Compound & Space group & System & Theory & Remark & Substitution energy [eV] \\
\hline
GaGe$_{5}$Mn$_{6}$Zr & P$\bar{6}$m2, no. 187 & Si-on-Ge substitution (site 4 of 4), 1 in 15 & GGA-PBEsol & - & -0.20 \\
AgAu$_{4}$Sr$_{2}$Zn$_{3}$ & C222, no. 21 & Co-on-Zn substitution (5-fold site), 1 in 9 & r²SCAN+rVV10 & doubtful: it includes the strain energy of another functional's geometry & 1.35 \\